{"formula": "BaCoSi2", "sg": "No. 59", "xc": "r2SCAN", "wavelength (dip in reflectance) [nm]": 440, "reflectance (dip in reflectance) [%]": 34}
{"formula": "K2HgSe2", "sg": "C2/m", "xc": "r2SCAN+rVV10", "electron density of states mass [m_e]": 0.46, "effective density of conduction states at 300 K [per cm³]": 7.8e+18, "distance to the next conduction band [eV]": 2.16, "hole mass [m_e]": 1.8, "hole density of states mass [m_e]": 2.0, "effective density of valence states at 300 K [per cm³]": 6.9e+19}